Simulation summary

compound & space group & system & functional & O–O interatomic distance (most energetically favourable geometry identified) [Å] \\
\hline
CuAl2 & I4/mcm, No. 140 & pair of O atoms occupying interstitial sites, θ-phase supercell with 96 lattice sites & r2SCAN & 2.59 \\